DFT results

Within SevenNet-l3i5+D3(BJ) (machine-learned potential), lithium bismuthate (LiBiO3) (R-3c, rhombohedral) is found to have a V/N of 12 A^3/atom.